First-principles data

OFR2 predicts that Mg6ZnGa (I4/mmm) has an E_f of -0.03 eV/atom.

DFT (PBEsol) gives TiAuZnAl (F4̄3m) (remark: without LO-TO splitting) a highest phonon wavenumber at q = 0 (without LO–TO splitting) of 231 1/cm.

AM05 gives Sr₂MgAl₃ (Cm) a density of states N(E) averaged over approximately EF ± 0.4 eV of 0.487 states/eV per atom.

hybrid DFT (HSE06) predicts that CoPt₂Ni (P4/mmm) has a net magnetic moment μ of 1.10 μB per atom.

DFT (r2SCAN) predicts that GaMoO4F (P4/nmm) (at 4 GPa) has a theoretical band gap Eg of 3.45 eV.

r²SCAN+rVV10 gives Zr₃RhNi₂ (P4/mmm) an E_f of -0.48 eV/atom.

hybrid DFT (HSE06) predicts that Cu2Sb-type MnAlGe (P4/nmm) (-2% biaxial strain in the (110) plane) (remark: doubtful) has a strain energy of 7.040 meV/atom and an average in-plane stress (tensile positive) of -3.643 GPa.

PET-OMAD-S (machine-learned potential) gives Cd₂SiSeS₃ (P1) a volume of 23.2 Å³/atom.